r²SCAN predicts that Ni3Pt13Cu2 [#162] has a density of 18.23 g/cm³, an energy above competing phases of 21 meV/atom, a cohesive energy of 5.42 eV/atom and a states at Fermi level of 0.65 per eV per atom.
r2SCAN+rVV10 predicts that Ag2CdSnSe4 [I-4] has a net magnetic moment of 0.00 μB/atom.
r²SCAN predicts that RbHf2Zr2N5 [#194] has a net magnetic moment of 0.00 μB/atom.
r²SCAN predicts that MgTi4C3N2 [#12] has a formation energy of -1.16 eV/atom.